Compound & Theory & Remark & Dissociation energy D_0 [eV] \\
\hline
the gas-phase dissociation Si(SiMe3)F3⁺ → SiF3⁺ + SiMe3 & ωB97M-V//ωB97X-D3(BJ) & not checked against measurements & 3.38 \\
removal of one neutral oxygen atom from gaseous SOI$_{2}$⁻ to leave SI$_{2}$⁻ & ωB97M-V//ωB97X-D3(BJ) & not checked against measurements & 4.41 \\
gas-phase reaction PdF$_{3}$⁻ → PdF$_{2}$ + F⁻ & ωB97M-V//ωB97X-D3(BJ) & not checked against measurements; a ground state's spin is unsure & 3.20 \\
the gas-phase dissociation VO(OH)3⁻ → V(OH)3⁻ + O & ωB97M-V//ωB97X-D3(BJ) & not checked against measurements; unsure, as CCSD(T) disagrees & 6.52 \\